Computed values

crystal	symmetry	system	functional	remark	length of lattice vector a [Å]	b-axis lattice constant [Å]	lattice parameter c [Å]	⟨d_NN⟩ (dopant site, 4-fold coordination) [Å]	ΔV_atom/V_atom [%]
monoclinic copper metasilicate	P2₁/m	Re-for-Cu substitution, 1 in every 6 substituted	r2SCAN+rVV10	not the ground state	2.853	8.805	4.586	2.000	3.168